- Rb2SeCl6 [Fm-3m], on the lattice of Rb2SnCl6: HSE calculated band gap 3.29 eV
- BaPt5 [P6/mmm]: r²SCAN density of states within about 0.4 eV of the Fermi energy 0.646 states/eV per atom
- Ta3In [P4/mmm], +1.2% isotropic strain within the (100) plane: HISS+SOC lowest zone-center optical phonon frequency (negative if imaginary) 113.3 cm-1
- CaSn2As [P4/mmm]: HSE formation energy -0.35 eV per atom
- Ni2GaSi [P4/mmm]: GGA-PBEsol lowest zone-center optical phonon frequency (negative if imaginary) 125.1 cm-1, phonon-limited basal-plane resistivity at room temperature 9.621 μΩ·cm, c-axis ρe-ph at room temperature 12.16 μΩ·cm, λep 0.298, average distance an electron travels between collisions at room temperature 13.32 nm
- ordered Sn0.25Si0.75 [Pmmn]: HSE cell parameter a 4.031 angstrom, b-axis length 8.075 angstrom, lattice constant c 5.735 angstrom, mass density 3.611 g/cm^3, mean NN distance 2.401 angstrom, minimum first-shell distance around Sn 2.559 angstrom
- ordered AgBr0.2I0.8 [I4/mmm], +1% isotropic strain within the (110) plane: r²SCAN+D4 calculated direct band gap 2.630 eV
- Cs2LiInF6 [P-3m1]: DFT-LDA volume 16.7 Å^3/atom
- AgZn2InO4 [I-42m]: GGA-PBEsol calculated band gap 0.00 eV
- V4AuAlC2 [P-6m2]: GGA-PBEsol lowest zone-center optical phonon frequency (negative if imaginary) 86.75 cm-1, phonon-limited basal-plane resistivity at room temperature 15.53 μΩ·cm, c-axis ρe-ph at room temperature 48.13 μΩ·cm, λep 0.202, average distance an electron travels between collisions at room temperature 8.705 nm
- HfZrGa [P4/nmm]: r²SCAN lowest zone-center optical phonon frequency (negative if imaginary) 73.87 cm-1
- PdIn2 [I4/mcm], -1.6% isotropic strain within the (100) plane: GGA-PBEsol lowest zone-center optical phonon frequency (negative if imaginary) 76.46 cm-1